DFT results

## CH3C(CH2)CH3(ads) → CH3C(CH)CH3(ads) + H(ads) on Al-terminated γ-TiAl(110)
rev-vdW-DF2 results
C-H bond length in the transition state (breaking bond): 1.56 Å
magnitude of the imaginary frequency at the transition state in the rigid-slab approximation: 1008 cm⁻¹
Bader charge on the adsorbate in the transition state (net): -1.79 e
ZPE correction to the forward barrier: -0.24 eV

## the reaction CH3C(O)CHCHCHCH* + O* → CH2C(O)CHCHCHCH* + OH* on Ir(211)
rev-vdW-DF2 results
remark: the barrier may be too low, as DFT didn't follow the whole path
C-H bond length in the transition state (breaking bond): 1.52 Å
d_TS(H-O), forming bond: 1.13 Å
magnitude of the imaginary frequency at the transition state in the rigid-slab approximation: 742 cm⁻¹
Bader charge on the adsorbate in the transition state (net): -1.16 e
ZPE correction to the forward barrier: -0.08 eV

## the reaction cyclo[CH2CH2CH2CHCH]* → cyclo[CH2CH2CHCHCH]* + H* on Mo(111)
rev-vdW-DF2 results
C-H bond length in the transition state (breaking bond): 1.53 Å
magnitude of the imaginary frequency at the transition state in the rigid-slab approximation: 892 cm⁻¹
Bader charge on the adsorbate in the transition state (net): -0.92 e
ZPE correction to the forward barrier: -0.15 eV

## reaction Ru(C6H6)(chd)* → Ru(cyclo[CH2CHCHCHCHCH])(C6H6)* + H* on Ru(0001) precovered with 7.5 NH per nm², 1.59 nm² cell, chd: 1,3-cyclohexadiene
rev-vdW-DF2 results
C-H bond length in the transition state (breaking bond): 1.62 Å
magnitude of the imaginary frequency at the transition state in the rigid-slab approximation: 930 cm⁻¹
Bader charge on the adsorbate in the transition state (net): -0.17 e
ZPE correction to the forward barrier: -0.20 eV

## surface reaction cyclo[CH2CH2CH2CHCH](ads) → cyclo[CH2CH2CHCHCH](ads) + H(ads) on CoAl(110) with mixed Al/Co termination
rev-vdW-DF2 results
C-H bond length in the transition state (breaking bond): 1.52 Å
magnitude of the imaginary frequency at the transition state in the rigid-slab approximation: 866 cm⁻¹
Bader charge on the adsorbate in the transition state (net): -0.68 e
ZPE correction to the forward barrier: -0.12 eV

## surface reaction CH3C(N)CH2O(ads) + O(ads) → CH3C(N)CHO(ads) + OH(ads) on Cu(111)
rev-vdW-DF2 results
C-H bond length in the transition state (breaking bond): 1.28 Å
d_TS(H-O), forming bond: 1.40 Å
magnitude of the imaginary frequency at the transition state in the rigid-slab approximation: 1015 cm⁻¹
Bader charge on the adsorbate in the transition state (net): -1.73 e
ZPE correction to the forward barrier: -0.13 eV

## CH2CCHCCH2_ad → CH2CCHCCH_ad + H_ad on PtSi (011) (Si-terminated, axes b < a < c)
rev-vdW-DF2 results
C-H bond length in the transition state (breaking bond): 1.67 Å
magnitude of the imaginary frequency at the transition state in the rigid-slab approximation: 1162 cm⁻¹
Bader charge on the adsorbate in the transition state (net): -2.21 e
ZPE correction to the forward barrier: -0.17 eV

## dissociation of adsorbed CH3CH2CH2CH3 into CH3CH2CH2CH2* and H* on Si-terminated t-WSi2(112) (tetragonal)
rev-vdW-DF2 results
C-H bond length in the transition state (breaking bond): 1.49 Å
magnitude of the imaginary frequency at the transition state in the rigid-slab approximation: 1290 cm⁻¹
Bader charge on the adsorbate in the transition state (net): -0.41 e
ZPE correction to the forward barrier: -0.15 eV